Simulation summary

TM predicts that C16H12N2O8PtS4 (P-1) (at 6 GPa) has a computed minimum direct band gap of 1.188 eV.